DFT results

With PBEsol on rescaled r2SCAN geometries, we obtain for an excess fluorine atom in a-W4N (single cell, highest saddle point on the lowest-barrier percolation path, W neighbors at 2.03, 2.05 and 2.38 Å, no ZPE correction) (remark: not checked against measurements; for H in metallic glasses such barriers are mostly above the measured ones; a learned potential made the glass) a permeation activation energy (per atom, referenced to gas-phase F2) of 0.48 eV.